First-principles data

LiF, slab cut parallel to the (001) plane, about 10 Å thick, with Na for the outermost Li
functional: LDA
remark: doubtful
calculated lowest direct bandgap: 6.587 eV

Sn3GeSi2N8 (space group Pm), neutral N vacancy (site 4 of 8), 28-atom cell, from the pure elements
functional: revPBE+D3(BJ)
remark: doubtful: it includes the strain energy of another functional's geometry
formation energy: 1.32 eV

HfZr (space group R-3m), (10-10) surface plane, 6.3 Å film
functional: GGA-PBEsol
E_vac − E_F: 3.75 eV

BaNbSbO₆ (space group P312)
functional: GGA-PBEsol
formation energy from the elements: -2.49 eV atom⁻¹

ZrGeO₄ (space group Cmmm), (010) surface plane, 16.9 Å film
functional: GGA-PBEsol
VBM depth below vacuum: 7.20 eV

Zr₄Co₇Si₆ (space group Im-3m), substitutional W impurity at the Zr site, 1 in 8
functional: r²SCAN
density of states N(E) averaged over approximately E_F ± 0.4 eV: 0.423 states/eV per atom
spin polarization near the Fermi level: 17.49 %
total spin magnetic moment of the cell: 3.687 μB
largest atomic spin magnetic moment: 0.671 μB

NbWS₂Se₂ (space group P-6m2), substitutional P impurity at the S site, 12.5% P
functional: PBE+D3(BJ)
a: 3.282 Å
unit-cell edge length c: 12.26 Å
average nearest-neighbor distance at the 3-coordinate dopant site: 2.447 Å
relative change in mean atomic volume: -0.694 %

ilmenite MgSnO₃
functional: r²SCAN
calculated VBM–CBM gap: 3.62 eV
experiment: MgSnO3 (phase not stated): optical gap = 3.38 eV (film, direct allowed, spray-deposited from 1:1 Mg:Sn solution, annealed at 500 C, Tauc plot)

NaTh (space group Cmmm)
functional: PET-MAD-S 1.6 (machine-learned potential)
mean atomic volume: 30.8 Å^3/atom

NiCuAl₃ (space group P-3m1), (11-20) surface plane, 4.1 Å film
functional: r²SCAN
surface energy per unit area: 1.55 J/m2

Hf6C5 (space group C2/m), (110) surface, 9.3 Å film
functional: GGA-PBEsol
surface energy per unit area: 2.94 J/m2

InGaTe₅ (space group I-4)
functional: GGA-PBE
calculated VBM–CBM gap: 0.81 eV

HfTiZr₂O₈ (space group P-1)
functional: HSE06
calculated VBM–CBM gap: 4.04 eV

wurtzite AlAs (space group P63mc), (10-10) surface, 10.5 Å film
functional: GGA-PBE
VBM depth below vacuum: 5.34 eV
experiment: AlAs (F-43m): ionisation energy = 6 eV

rutile-type ZrO2 (space group P42/mnm), (001) surface, 6.5 Å film
functional: rigid-ion Morse (force field)
surface energy per unit area: 2.89 J/m2
experiment: ZrO2 (amorphous): mean surface energy = 0.7 J/m² (surface enthalpy, derived from calorimetric data)

VMoN₂ (space group P-6m2), (11-20) surface plane, 6.9 Å film
functional: PET-OMAD-S (machine-learned potential)
surface energy per unit area: 2.58 J/m2

CoCuAl₄ (space group P4/mmm), neutral Al on the Cu site, 24-atom cell, from the pure elements
functional: MACE-MPA-0 (machine-learned potential)
formation energy: 1.17 eV

InAl₄P₃As₂ (space group Cm)
functional: r2SCAN+D3(BJ)
calculated largest gap near E_F: 1.649 eV
calculated E_LUMO − E_HOMO: 1.649 eV

Zn2SSe (space group P-4m2)
functional: vdW-DF2
calculated largest gap near E_F: 1.749 eV
calculated E_LUMO − E_HOMO: 1.749 eV

GaAl4P2Sb3 (space group R3m), (11-20) surface, 8.3 Å film
functional: PBE+D3
EA: 4.04 eV

Fe₂As (space group P4/nmm), (001) surface plane, 11.6 Å film
functional: r²SCAN
remark: doubtful
E_vac − E_F: 4.26 eV

InGaP₂ (space group P3m1)
functional: AM05
calculated VBM–CBM gap: 0.54 eV
experiment: Ga0.5In0.5P (alloy, F-43m): band gap = 1.92 eV (298 K, totally disordered alloy, near 1:1 Ga:In)

AuCuSn₈ (space group C222), (010) surface plane, 17.6 Å film
functional: GGA-PBE
remark: doubtful
density of states N(E) averaged over approximately E_F ± 0.2 eV: 0.506 states/eV per atom

rutile VO₂, (100) surface plane, 13.7 Å film
functional: vdW-DF-cx
magnetic moment: 0.33 Bohr magnetons per atom

Pb₄SiGe (space group P4/mmm)
functional: GGA-PBE
mean atomic volume: 30.7 Å^3/atom

TiAlO₃ (space group R3c)
functional: r2SCAN+rVV10
remark: doubtful: it includes the strain energy of another functional's geometry
formation energy from the elements: -3.22 eV atom⁻¹

SnSi₃C₄ (space group P3m1), (11-20) surface plane, 8.0 Å film
functional: GGA-PBEsol
mean nearest-neighbor separation: 1.871 Å
geometric slab thickness excluding atomic radii: 7.297 Å
minimum interatomic distance: 1.752 Å

alpha-Zr (space group P63/mmc), (0001) surface, 12.8 Å film
functional: GGA-PBEsol
surface energy per unit area: 1.76 J/m2
experiment: Zr (α (hcp), P63/mmc): mean surface energy = 1.9 J/m²

SnGe (space group P-3m1)
functional: r²SCAN
density of states N(E) averaged over approximately E_F ± 0.2 eV: 0.180 states/eV per atom
Fermi-surface average of v_F: 4.362 10⁵ m/s

rock-salt SrTe (space group Fm-3m), (110) surface, 11.9 Å film
functional: PW91
remark: doubtful: it includes the strain energy of another functional's geometry
surface energy per unit area: 0.58 J/m2

Ti₂TaNbC₄ (space group Cm)
functional: GGA-PBEsol
calculated VBM–CBM gap: 0.00 eV

In4GaTe5 (space group C2/m)
functional: GGA-PBEsol
formation energy from the elements: -0.27 eV atom⁻¹